Calculations on rhombohedral CdCN₂ in R-3m, no. 166 with G0W0 from r2SCAN (with r2SCAN's spin-orbit coupling added) yield a calculated G0W0+SOC direct band gap of 4.21 eV and a calculated energy of the minimum direct gap above Eg in G₀W₀ with SO coupling of 0.00 eV.